1. the reaction RhCl* → Rh* + Cl* on Rh(211): RPBE//rev-vdW-DF2 activation barrier relative to the adsorbed reactant 0.20 eV
2. dissociation of adsorbed CH<sub>3</sub>NC(CH<sub>3</sub>)(O)NCH<sub>3</sub> into adsorbed N,N'-dimethylacetamidinate and O on Ru(10-11), Me-amd: N,N'-dimethylacetamidinate: RPBE//rev-vdW-DF2 activation barrier relative to the adsorbed reactant 0.46 eV
3. dissociation of Al(CH<sub>3</sub>)<sub>3</sub>* into Al(CH<sub>3</sub>)<sub>2</sub>* and CH<sub>3</sub>* on the Mo(110) surface precovered with CH<sub>3</sub> at 7.1 nm⁻², 1.12 nm² cell: optB88-vdW//rev-vdW-DF2 (remark: the same calculation in rev-vdW-DF2 missed its lab check on clean surfaces' barriers; the layer rearranges into a higher form than its reference, and a lower one may exist; getting through the layer probably has a higher barrier) activation barrier relative to the adsorbed reactant 0.96 eV, TS energy vs. gas-phase reactant 0.28 eV
4. SiHCH3* → SiCH3* + H* on Co/Si-terminated CoSi2(110): r2SCAN+rVV10//rev-vdW-DF2 (remark: the same calculation in rev-vdW-DF2 missed its lab check) activation barrier relative to the adsorbed reactant 0.08 eV
5. reaction Ir(EtCp)(cod)* → Ir(cod)* + (EtCp)* on Ir(111) precovered with 5.0 O per nm², 1.61 nm² cell, cod: 1,5-cyclooctadiene: optB88-vdW//rev-vdW-DF2 (remark: the same calculation in rev-vdW-DF2 missed its lab check on clean surfaces' barriers; the saddle is mainly another motion than the bond's breaking) activation barrier relative to the adsorbed reactant 0.96 eV
6. Cu(CH<sub>3</sub>N(CH<sub>3</sub>)CH<sub>2</sub>C(CH<sub>3</sub>)O)* → Cu* + CH<sub>3</sub>N(CH<sub>3</sub>)CH<sub>2</sub>C(CH<sub>3</sub>)O* on Cu(111): RPBE//rev-vdW-DF2 (remark: DFT didn't follow the whole path) activation barrier relative to the adsorbed reactant 1.04 eV
7. dissociation of adsorbed HfNCl into adsorbed HfN and Cl on Hf/N-terminated HfN(100): r2SCAN+rVV10//rev-vdW-DF2 (remark: the same calculation in rev-vdW-DF2 missed its lab check; the program warned about an electronic state) activation barrier relative to the adsorbed reactant 0.73 eV
8. SiH<sub>3</sub>SiH<sub>2</sub>SiH<sub>2</sub>* → SiH<sub>2</sub>SiH<sub>2</sub>* + SiH<sub>3</sub>* on Co/Si-terminated CoSi(100): r2SCAN+rVV10//rev-vdW-DF2 (remark: the same calculation in rev-vdW-DF2 missed its lab check; an adsorbate has partly split; the slab's lower magnetic state isn't used) activation barrier relative to the adsorbed reactant 0.47 eV
9. CH<sub>2</sub>N(ads) → HCN(ads) + H(ads) on NiSi(111) with mixed Ni/Si termination: r2SCAN+rVV10//rev-vdW-DF2 (remark: the same calculation in rev-vdW-DF2 missed its lab check) activation barrier relative to the adsorbed reactant 1.50 eV
10. reaction Ti(N(CH3)2)2(NH)* → Ti(N(CH3)2)2N* + H* on N/Ti-terminated TiN(100): RPBE//rev-vdW-DF2 activation barrier relative to the adsorbed reactant 1.22 eV
11. reaction Al(CH3CH(CH3)O)(N(CH3)2)* → Al(CH3CH(CH3)O)* + N(CH3)2* on Al-terminated Al3Ti(110): r2SCAN+rVV10//rev-vdW-DF2 (remark: the same calculation in rev-vdW-DF2 missed its lab check) activation barrier relative to the adsorbed reactant 1.19 eV
12. the reaction Al(CH3CH(CH2)CH3)(acac)* → Al(CH3CH(CH2)CH3)* + acac* on Al/Co-terminated CoAl(110), acac: acetylacetonate: optB88-vdW//rev-vdW-DF2 (remark: the same calculation in rev-vdW-DF2 missed its lab check; the program warned about an electronic state; the saddle has no imaginary mode on a rigid slab; DFT didn't follow the whole path) activation barrier relative to the adsorbed reactant 0.91 eV
13. the reaction CNH* → CN* + H* on Al/Rh-terminated RhAl(110): optB88-vdW//rev-vdW-DF2 (remark: the same calculation in rev-vdW-DF2 missed its lab check) activation barrier relative to the adsorbed reactant 0.98 eV
14. elementary step CH<sub>3</sub>O* → HCHO* + H* over the silicon-terminated (021) facet of C49-phase TiSi<sub>2</sub> (axis convention a < c < b): rev-vdW-DF2 (remark: this method missed its lab check) activation barrier relative to the adsorbed reactant 1.68 eV
15. reaction Mo(cyclo[CCHCHCHCHCH])(C6H6)* → Mo(C6H6)* + cyclo[CCHCHCHCHCH]* on Mo/N-terminated β-Mo2N(001): RPBE//rev-vdW-DF2 (remark: a much lower path may exist) activation barrier relative to the adsorbed reactant 2.04 eV
16. the reaction SiClF* → SiF* + Cl* on Si-terminated MnP-type RhSi(011) (axes b < a < c): rev-vdW-DF2 (remark: this method missed its lab check) activation barrier relative to the adsorbed reactant 0.35 eV
17. the reaction cyclo[C(CH2)CHCHCHCH]* → cyclo[C(CH)CHCHCHCH]* + H* on Si-terminated PtSi(011) (axes b < a < c): rev-vdW-DF2 (remark: this method missed its lab check) activation barrier relative to the adsorbed reactant 2.01 eV, TS energy vs. gas-phase reactant -0.80 eV
18. the reaction SiBr2Cl* → SiBr2* + Cl* on Si-terminated tetragonal MoSi2(112): optB88-vdW//rev-vdW-DF2 (remark: the same calculation in rev-vdW-DF2 missed its lab check; the saddle has no imaginary mode on a rigid slab) activation barrier relative to the adsorbed reactant 0.32 eV
19. SiClN(C(CH<sub>3</sub>)(NCH<sub>3</sub>))(CH<sub>3</sub>)(a) fragmentation to SiN(C(CH<sub>3</sub>)(NCH<sub>3</sub>))(CH<sub>3</sub>)(a) + Cl(a) on (011)-oriented IrSi with a terminating layer of Si (axes chosen so that b < a < c): rev-vdW-DF2 (remark: this method missed its lab check; the saddle has no imaginary mode on a rigid slab) activation barrier relative to the adsorbed reactant 0.50 eV
20. reaction Al(iPr-amd)I* → AlI* + iPr-amd* on Al-terminated θ-CuAl2(001), iPr-amd: N,N'-diisopropylacetamidinate: optB88-vdW//rev-vdW-DF2 (remark: the same calculation in rev-vdW-DF2 missed its lab check) activation barrier relative to the adsorbed reactant 0.58 eV
21. Ta(HBr)(NH)Br(ads) → Ta(NH)Br(ads) + HBr(ads) on ε-TaN(10-11) (N termination): optB88-vdW//rev-vdW-DF2 (remark: the same calculation in rev-vdW-DF2 missed its lab check; the saddle is mainly another motion than the bond's breaking; further bonds break past the saddle) activation barrier relative to the adsorbed reactant 0.47 eV
22. HCO_ad → CH_ad + O_ad on δ-Ni<sub>2</sub>Si (100) (Ni-terminated, axes b < a < c): r2SCAN+rVV10//rev-vdW-DF2 (remark: the same calculation in rev-vdW-DF2 missed its lab check) activation barrier relative to the adsorbed reactant 1.00 eV
23. the reaction cyclo[CH(SiH2)CHCHCHCH]* → cyclo[CH(SiH)CHCHCHCH]* + H* on Si-terminated TaSi2(10-12): rev-vdW-DF2 (remark: this method missed its lab check) activation barrier relative to the adsorbed reactant 0.79 eV
24. reaction Pt(MeCp)(CH3)3* → Pt(MeCp)(CH2)(CH3)2* + H* on Pt(111): optB88-vdW//rev-vdW-DF2 (remark: the same calculation in rev-vdW-DF2 missed its lab check) activation barrier relative to the adsorbed reactant 0.88 eV, TS energy vs. gas-phase reactant -0.61 eV